Calculated properties

RPBE gives the (010) surface of Ti2NbN3 (Immm) (4.3 Å film) a density of states within about 0.2 eV of the Fermi energy of 0.589 states/eV per atom.